According to rev-vdW-DF2, MoSnTe4 in P-6m2 (on the lattice of MoVTe4) has a near-Fermi-level density of states (DOS, window half-width ≈ 0.2 eV) of 0.425 states/eV per atom.

At the DFT (PBEsol) level, ordered Ge1.5Sn1.5N4 in P-6 shows a calculated Eg (direct) of 0.491 eV.

At the PBE+D3(BJ) level, W4Se7S in Cm (+1.5% shear strain between [001] and [010]) shows an average nearest-neighbor distance of 2.500 Å, a distance from selenium to the closest atom in its first coordination shell of 2.527 Å and a longest Se bond length in the first coordination shell of 2.545 Å.

According to r2SCAN meta-GGA, alpha-PbO2-type ZnF2 has an E_form of -2.59 eV atom⁻¹. Experiment gives ZnF2 (tetragonal, P42/mnm) a formation enthalpy of -764 kJ/mol.

At the DFT (PBEsol) level, AuNi4In3 in P-6m2 (at 5 GPa) shows a near-Fermi-level density of states (DOS, window half-width ≈ 0.2 eV) of 1.078 states/eV per atom, a spin polarization around the Fermi energy of -57.05 % and a maximum atom-resolved spin moment of 0.627 μ_B.

At the DFT (PBEsol) level, MgSnN2 in P-6m2 (remark: doubtful) shows a near-Fermi-level density of states (DOS, window half-width ≈ 0.2 eV) of 0.036 states/eV per atom.

According to DFT (PBE), NbBi in I41md (-1.6% biaxial strain in the (001) plane) has a lowest ω_opt(Γ) (< 0 if imaginary) of 81.11 cm^-1.

According to DFT (PBE), Cu2ZnHfSe4 in I-42m has a V/N of 23.8 Å³ per atom.

According to r2SCAN meta-GGA, SbVSe4 in P-6m2 (remark: doubtful: it includes the strain energy of another functional's geometry) has an E_form of -0.31 eV atom⁻¹.

At the SevenNet-l3i5 (machine-learned potential) level, MgInAlO4 in R3m (+1% uniaxial strain along [0001]) shows a total energy per atom referenced to zero strain of 0.649 meV per atom and a uniaxial stress (tension positive) of 1.818 GPa.

At the DFT (PBEsol) level, ordered Ta0.5Nb0.5Co2 in F-43m (spins ferromagnetic) shows an E_form of -0.23 eV atom⁻¹.

At the DFT (PBE) level, Fe3Rh2Co3Ga2 in P4mm shows a V/N of 12.5 Å³ per atom.